Calculated properties

r2SCAN+rVV10 run on Pt(111) at a terrace loading of 3.7 Cl/nm², etch step *PtCl + *Cl → PtCl2(g) (the Pt is an adatom, and takes Cl from the terrace), 1.07 nm² supercell (remark: its electronic state is in doubt; the open-shell product is less sure) finished: ZPE correction to ΔEr to the separated products = -0.02 eV